First-principles data

When substitutional Al on the Ge site (AlGe) (10-fold site) in ZrTi6Ge4 (C2/m) (1-in-12 replacement) is calculated with r2SCAN, the D(E) averaged from about 0.4 eV below to about 0.4 eV above EF is 0.917 states/eV per atom.
We ran r2SCAN-L on InCoF6 (R-3) (remark: doubtful: the run may have ended in a false, metastable or unconverged electronic or spin state) and found that its D(E) averaged from about 0.4 eV below to about 0.4 eV above EF is 0.370 states/eV per atom and its spin polarisation of the electronic states near the Fermi level is -92.06 %.